First-principles data

Compound; Space group; System; Functional; Remark; Mean bond-length relaxation (d_relaxed − d_ideal)/d_ideal from the ideal cut [%]; Maximum wire width measured from nucleus to nucleus [Å]
tungsten carbide; P-6m2; unsupported nanowire of diameter 0.87 nm with its axis along [0001], made, modeled as a periodic W8C8 cell of 16 atoms; DFT-r2SCAN; magnetic here, unlike the bulk, perhaps spuriously; -2.7; 8.1